Ag3Sn2 (C2/m) was studied in GGA-PBEsol, where its computed electronic band gap equals 0.00 eV.

Within GW (G0W0@r2SCAN), MgZnHfO4 (Imma) is found to have a computed electronic band gap of 5.50 eV.

Within revPBE0, Cu₂HgZrS₂Te₂ (No. 5) (-2.25% uniaxial strain along [001], other dimensions held) is found to have a computed electronic band gap of 1.68 eV.

C₆Cl₄S₄ (No. 14) was studied in DD-r2SCANH, where its computed electronic band gap equals 3.20 eV.

Within HSE, tungsten dioxide (WO₂) (No. 88) is found to have a computed electronic band gap of 0.00 eV.

IrCu₂Al₄ intermetallic (No. 65) was studied in HSE, where its computed electronic band gap equals 0.00 eV.

Within sX-LDA, BaAgP (barium silver phosphide) (No. 194) is found to have a computed electronic band gap of 0.43 eV.

Within HSE, GaInAs₂ (gallium indium arsenide) (No. 26) is found to have a computed electronic band gap of 0.70 eV. Measurements on Ga0.5In0.5As (alloy, F-43m) find a band gap of 0.75 eV.